First-principles data

Calculations on double perovskite Cs2AgInF6 (Fm-3m) with PBEsol yield a density of 5.466 g/cm³, a mean distance to the nearest neighbour of 2.342 Å, a lattice constant a of 9.013 Å and a mean distance from the Ag site to its 6 nearest neighbours of 2.418 Å. With PBEsol, we obtain for AlTaRuCo5 (Pmm2) a density of 10.77 g/cm³, a mean distance to the nearest neighbour of 2.488 Å, a lattice constant a of 3.622 Å, a lattice constant b of 3.629 Å, a lattice constant c of 7.080 Å and a mean distance from the Al site to its 12 nearest neighbours of 2.517 Å. With PBEsol, we obtain for CsAlSiO4 (Pnc2) a density of 3.616 g/cm³, a mean distance to the nearest neighbour of 1.828 Å, a lattice constant a of 9.462 Å, a lattice constant b of 9.177 Å and a lattice constant c of 5.330 Å. With PBE, we obtain for CdCo3O4 (P3m1) a density of 5.665 g/cm³, a mean distance to the nearest neighbour of 1.984 Å, a lattice constant a of 3.302 Å, a lattice constant c of 10.96 Å and a mean distance from the Co site to its 4 nearest neighbours of 1.984 Å. With PBE, we obtain for Na6MgO4 (P63mc) a density of 2.491 g/cm³, a mean distance to the nearest neighbour of 2.188 Å, a lattice constant a of 7.669 Å, a lattice constant c of 5.921 Å and a mean distance from the Na site to its first shell of neighbours of 2.367 Å. Calculations on Ni3AlC (Pm-3m) with r2SCAN yield a density of 6.825 g/cm³, a mean distance to the nearest neighbour of 2.025 Å, a lattice constant a of 3.740 Å and a mean distance from the Ni site to its 2 nearest neighbours of 1.870 Å. With PBEsol, we obtain for MnS2 (Pa-3) (spins alternating (111) planes) a density of 4.901 g/cm³ and a mean distance to the nearest neighbour of 2.258 Å. In the lab, MnS2 (hauerite, Pa-3) shows a density of 3.46 g/cm³ (specific gravity). Calculations on SnBeS2 (P4mm) with rev-vdW-DF2 yield a density of 3.867 g/cm³, a mean distance to the nearest neighbour of 2.385 Å, a lattice constant a of 4.533 Å, a lattice constant c of 4.010 Å and a mean distance from the Be site to its 4 nearest neighbours of 2.268 Å.